Simulation summary

When NiPW in P-62m (-3.6% uniaxial strain along [0001]) is calculated with r²SCAN, the DOS within ~0.2 eV of E_F is 0.672 states/eV per atom, the energy relative to the unstrained structure is 9.691 meV per atom and the uniaxial stress (tension positive) is -6.079 GPa.

We ran r²SCAN+D3(BJ) on C26H26Br2N2Te3 in P-1 and found that its lowest zone-center optical phonon frequency (negative if imaginary) is 17.78 1/cm.

We ran GGA-PBEsol on CoFe3NbZr in R3m and found that its V/N is 12.9 Å³/atom.

We ran GGA-PBEsol on ReRu2Y2 in Immm and found that its elastic Debye temperature θ_D is 270.0 K.